Calculations on NaCa$_2$PuBr$_8$ in P2/m with r2SCAN+rVV10 yield an energy above hull (E$_{hull}$) of 32 meV/atom, a cohesive energy per atom of 3.82 eV/atom, a density of 4.22 g cm⁻³ and a formation energy per atom including spin-orbit coupling of -2.051 eV/atom.